Calculated properties

* isolated Ca⁰–Mn⁰ atom pair, unrestricted formalism, lowest electronic state obtained: scalar-relativistic r²SCAN N↑ − N↓ at 0.5 Å separation 1, N↑ − N↓ at 0.6 Å separation 1, N↑ − N↓ at 0.7 Å separation 1, N↑ − N↓ at 0.8 Å separation 1, N↑ − N↓ at 0.9 Å separation 1, N↑ − N↓ at 1 Å separation 1